With hybrid DFT (HSE06), we obtain for mercury substituting for gallium (HgGa) in IGZO (space group P2/m, #10) (with its cations ordered, in its lowest form at each charge) (remark: the supercell may bias an open shell's anisotropy; not checked against measurements) a change in formation energy at a hydrostatic volume change of -1.5% (charge 0) of 185 meV, a change in formation energy at a hydrostatic volume change of +1.5% (charge 0) of -181 meV, a change in formation energy at -2% biaxial strain in the (001) plane (charge 0) of 301 meV, a change in formation energy at +2% biaxial strain in the (001) plane (charge 0) of -239 meV, a change in formation energy at -1% strain under uniaxial stress along [100] (charge 0) of 34 meV and a change in formation energy at +1% strain under uniaxial stress along [100] (charge 0) of -35 meV.

Calculations on random substitution of copper by aluminum in AlCu (space group C2/m, #12) (6.0 per 100 lattice sites, or 12% of the Cu sites) with r2SCAN on PBEsol geometries yield a density of states at the Fermi level of 0.22 states/(eV atom).

With r2SCAN+rVV10, we obtain for InMe3 adsorbed on bare Ta(110) (coverage 0.81 per nm², intact) (remark: this method missed its lab check; at best metastable, as a reacted form is lower in r2SCAN+rVV10) an adsorption energy (negative if bound) of -2.56 eV.

With DFT (PBEsol), we obtain for rutile TiO2 with 1 Hf for Ti in 8 formula units ((110) film at +2% biaxial strain, space group Cm, the ideal rutile cell's axes a ≤ b) (remark: not checked against measurements; functionals disagree on whether it's polar; for one orientation of the dopants; undoped rutile TiO2 comes out much too soft; includes local shifts around the defects) a mean polar displacement of Ti along a of 0.025 Å, a mean polar displacement of Ti along b of 0.025 Å and a mean polar displacement of Ti along c of 0.048 Å.

Calculations on the N_O defect in amorphous In2O3 (at an O site originally bonded to In at 2.12 Å, In at 2.12 Å, In at 2.18 Å, In at 2.25 Å) with HSE06 (relaxed in HSE06) (remark: a learned potential made the glass; not checked against measurements, and a related check on crystals missed; one site in one model) yield an effective correlation energy U of -0.84 eV.

Calculations on a Zr atom (in C7H11NZr; bonded to N and 5 C, and to 2 O of the surface) of the adsorbed product of the step O-H* + O-Zr(C5H5)(NMe2)2* → (O)2Zr(C5H5)(NMe2)* + HNMe2 (earlier: ZrCp(NMe2)3 binds at O-H and loses NMe2 as HNMe2) on SiO2 (amorphous, 4.1 surface OH per nm²) (coverage 0.69 per nm²) with r2SCAN ΔSCF on r2SCAN+rVV10 geometries (remark: its lab check passed, but had no case like this; one small patch, and a learned potential made the glass; the surface is metastable, as it has a lower form; its calibration, in a metal, may not carry over; the product may have lower forms; less sure for a transition metal in a compound) yield a core-level Zr 3d5/2 binding energy (from the vacuum level of the adsorbate-free surface, calibrated to one measured line) of 187.53 eV.

Calculations on the phosphorus-hydrogen pair (P_{Si}–H_{i}) in β-silicon nitride (charge -1, spin 1/2, about C1 symmetry, nucleus: P with 2 N at 1.74 to 1.76 Å, part of the defect and with the most spin) with DD-PBE0 on HSE06 geometries (remark: this charge is never the stable one) yield a net spin on the atom (in its Voronoi cell) of 0.596 electrons.

Calculations on the loss of one CH3CH(CH2)CH3 ligand from Ru(CH3CH(CH2)CH3)Cl3* to form RuCl3* and CH3CH(CH2)CH3* on aluminum-terminated RuAl(100) with harmonic transition-state theory on rev-vdW-DF2 (remark: this method missed its lab check on barriers) yield a log10 of the forward rate constant in s⁻¹ (200 °C) of 0.6, a log10 of the forward rate constant in s⁻¹ (300 °C) of 2.8 and a log10 of the forward rate constant in s⁻¹ (400 °C) of 4.3.

Calculations on F on C's site in C (space group Fd-3m) (neutral, 1 unpaired electron, 1e20 defects/cm³) with HSE06 (partly with r2SCAN force constants) + T-matrix and Boltzmann transport (remark: the same calculation in r2SCAN missed its lab check; leaves out scattering by the defect's spin or reorientation; from a small supercell, whose images affect the defect strongly) yield a lattice thermal conductivity at 200 K of 1440 W/(m K), a lattice thermal conductivity at 400 K of 564 W/(m K) and a lattice thermal conductivity at 600 K of 464 W/(m K).

With PBEsol on r2SCAN geometries, we obtain for Se on Ir's site at the top of the slip by 1/6[11-2] on (111) in Ir (space group Fm-3m) (remark: not checked against measurements) a segregation energy (on the site nearest the fault plane, negative if bound) of -0.502 eV.

Calculations on an In atom (bonded to 6 O; 3.58 Å from the defect) at an O vacancy holding one H (charge +1; as H on metal; the missing O was bonded to 1 In and 3 Zn; nearest metals In at 1.9 Å, Zn at 2.0 Å, Zn at 2.0 Å, Zn at 2.3 Å and Zn at 3.4 Å) in indium zinc oxide (amorphous, 1 In per 3 Zn) with HSE06 on r2SCAN geometries (remark: such values missed their lab check, which had only other elements; a learned potential made the glass; includes a lasting rearrangement of the glass) yield a quadrupole coupling C_Q of ¹¹⁵In of 212 MHz.

With harmonic transition-state theory on r2SCAN+rVV10//rev-vdW-DF2, we obtain for the reaction CH3C(C)(CH3)NH2* → CH3C(C)(CH2)NH2* + H* on Co(0001) (remark: the same calculation in rev-vdW-DF2 missed its lab check on barriers; the barrier may be too low, as DFT didn't follow the whole path) a log10 of the forward rate constant in s⁻¹ (200 °C) of 0.5, a log10 of the forward rate constant in s⁻¹ (300 °C) of 2.6, a log10 of the forward rate constant in s⁻¹ (400 °C) of 4.1 and a log10 of the backward rate constant in s⁻¹ (300 °C, per site at unit coverages) of 4.5.

Calculations on Cr–PF3 bond cleavage in gas-phase Cr(PF3) with r2SCAN-D4//ωB97X-D3(BJ) (remark: not checked against measurements) yield a bond dissociation energy at 0 K of 0.21 eV.

Calculations on the homogeneous gas-phase protolytic reaction between Al(CH3)2Cl and N2H4 producing Al(NH2NH)(CH3)Cl and CH4 with r2SCAN-D4//ωB97X-D3(BJ) yield a reaction enthalpy at 298 K of -110.5 kJ/mol.

Calculations on the reaction SiHCl2(g) → SiCl2(g) + H(g) with B2GP-PLYP-D3(BJ)//ωB97X-D3(BJ) (remark: not checked against measurements) yield a bond dissociation energy at 0 K of 1.99 eV.

Calculations on the vacancy-mediated Pd self-diffusion jump in palladium silicide (space group P-62m, #189) (2.82 Å jump with fractional vector -0.34, 0, 0.5, from the 3f Pd site to the 3g Pd site) with DFT (PBEsol) (remark: not checked against measurements; the crystal distorts easily, so it may depend on the cell) yield an energy barrier of 0.86 eV and an energy barrier of the reverse jump of 0.87 eV.

Calculations on Ta_Ni at the Σ5(310)[001] STGB in NiAl (CsCl structure) (3.86 solute atoms per nm²) with r2SCAN + Landauer transport (remark: this method missed its lab check on pure metals' clean boundaries; may not be converged) yield a specific resistance added to the clean boundary's of 0.488 fΩ m², a specific resistance of 1.06 fΩ m², a mean electron reflection probability of 51.6 % and a Landauer conductance per area of 0.4850 ×10¹⁵ S/m².

Calculations on a Si atom (bonded to 3 Si at 2.35 to 2.41 Å; 0.0 Å from the defect's centre; 0.9 Å into the Si from the interface) at a Si dangling bond (backed by three Si, a model of the Pb1 centre) (charge -1; 0.9 Å into the Si from the interface) in a stack of SiO2 on (001) silicon (model 2) with r2SCAN ΔSCF on HSE06 geometries (remark: atoms' shifts narrowly missed their lab check; one small model of the interface; the frozen core made Si's shifts 12% too large in test molecules) yield a core-level Si 2p binding-energy shift (relative to the mean line inside the Si without the defect) of -1.49 eV.

Calculations on I on As's site in zinc-blende GaAs (space group F-43m) (charge +2) with DFT (PBEsol) yield a distance from I to Ga (the 4 nearest Ga) of 2.84 Å and a stretching force constant between I and Ga (the 4 nearest Ga) of 1.4 eV/Å².

With r2SCAN+rVV10//rev-vdW-DF2, we obtain for the conversion of adsorbed Mo(NH3)Br4 to adsorbed Mo(HBr)(NH2)Br3 on Mo/N-terminated β-Mo2N(001) (remark: the same calculation in rev-vdW-DF2 missed its lab check; may include the slab's own magnetism) an activation barrier from the adsorbed reactant of 1.59 eV.

Calculations on the gas-phase reaction CH2CHNH2 → C2H2 + NH3 with r2SCAN-D4//PBE0-D3(BJ) (remark: not checked against measurements) yield a reaction enthalpy at 298 K of 156.3 kJ/mol.

Calculations on HfO2 (space group P21/c) (baddeleyite structure, axes a < b < c, β = 100°, in tension along [001], other stresses relaxed) with DFT (r2SCAN) yield a distance between the Hf-O neighbours that the load stretches most (at 0% tensile strain) of 2.239 Å, a distance between the Hf-O neighbours that the load stretches most (at 1% tensile strain) of 2.253 Å, a distance between the Hf-O neighbours that the load stretches most (at 2.5% tensile strain) of 2.275 Å, a distance between the Hf-O neighbours that the load stretches most (at 5% tensile strain) of 2.326 Å, a distance between the Hf-O neighbours that the load stretches most (at 6.2% tensile strain) of 2.363 Å and a distance between the Hf-O neighbours that the load stretches most (at 7.2% tensile strain) of 2.421 Å.

With PBE0-D3(BJ)/SMD//B3LYP-D4, we obtain for aqueous hydrolysis of the silicon–nitrogen bond by H2O in silicon nitride modeled as the Si(NH2)(OH)2-NH2 cluster (3 further explicit waters, in pure water, an alternative to the lowest path found, associative path) (remark: this method missed its lab check; ωB97M-V's Si-N barriers are far below those from measured etch rates) a Gibbs energy barrier at 25 °C (largest rise from the reactants or any minimum reached first) of 51.6 kJ/mol.

Calculations on NH2 adsorbed on O-precovered Ru(10-15) with 8.9 O atoms per nm² (1.35 nm² cell) with optB88-vdW//rev-vdW-DF2 (remark: the same calculation in rev-vdW-DF2 missed its lab check on clean surfaces; the layer rearranges into a higher form than its reference, and a lower one may exist; the search may have missed a lower arrangement of the layer) yield a formation energy (against NH3(g) and H2(g)) of -0.88 eV and a change in adsorption energy from the clean surface (positive if weaker) of 0.40 eV.